Calculated properties

At the r2SCAN+rVV10 level, a free-standing (010) film of 6 cation layers cut from monoclinic (P21/c) ZrO2 (with 2 NH3 taken up on each face per 27 Å² cell) (remark: not checked against measurements) shows a ⟨M–NH$_{2}$⟩ bond length for surface NH$_{2}$ shared by 2 metal centers of 2.26 angstrom, an average net charge from Bader analysis of surface NH$_{2}$ attached to 2 metal centers of -0.61 e, an average M–NH$_{3}$ bond length for surface NH$_{3}$ coordinated to 1 cation of 2.45 angstrom, a mean Bader charge of surface μ_1-NH$_{3}$ of 0.05 e, an average metal–oxygen bond distance for surface O bonded to 2 cations of 2.03 angstrom and a mean net Bader charge of surface O coordinated to 2 metal atoms of -1.28 e.